Calculations on Tb2Pd5Ge2 (11-2) in C2/m, No. 12 with DFT (r2SCAN) yield a WF of 3.98 eV.

With DFT (r2SCAN), we obtain for PrSi in Pnma a formation energy of -0.81 eV/atom.

Calculations on Zn3InGaO6 in R3m, No. 160 with DFT (r2SCAN) yield a mean atomic volume of 11.8 Å^3/atom.

With DFT (r2SCAN), we obtain for CaSiO3 (11-1) in C2/c, No. 15 a surface energy σ of 0.85 J m⁻².

With hybrid DFT (HSE06), we obtain for β-FeP4 a calculated lowest direct bandgap of 1.85 eV. Measurements on FeP4 (monoclinic, P21/c) find a band gap of 0.32 eV (300 K, thermal gap, twice the resistivity activation energy, resistivity vs temperature).

Calculations on inverse spinel NiGa2O4 (110) in Imma, No. 74 with DFT (r2SCAN) yield a r2SCAN Ead(NH3) of -1.43 eV.

Calculations on Bi17Sc6SbO36 in P1 with HSEsol yield a calculated band gap in the presence of spin-orbit coupling of 3.13 eV, a mass density of 7.98 g/cm³ and a formation energy with respect to competing phases of 77 meV/atom.

Calculations on LiGdCu2Sb2 in P3m1, No. 156 with DFT (r2SCAN) yield a calculated lowest direct bandgap of 0.14 eV.